{"formula": "diffusion of the Co vacancy along the Σ5 (310)[001] symmetric tilt grain boundary in fluorite CoSi2", "xc": "PBEsol", "remark": "not checked against measurements", "energy change on moving the defect from bulk CoSi2 to the boundary (negative if energetically favourable) [eV]": -1.02}
{"formula": "diffusion of the Si vacancy along the coincidence interface of Si-terminated CoSi2(111) with β-Si3N4(0001)", "case": "matched at 4:1 surface cells, rotated by 0°, Si3N4 strained by -1.2% and -1.2%", "xc": "RPBE", "remark": "the same calculation in r2SCAN missed its lab check; an idealized interface", "energy change on moving the defect from bulk CoSi2 to the boundary (negative if energetically favourable) [eV]": -0.39}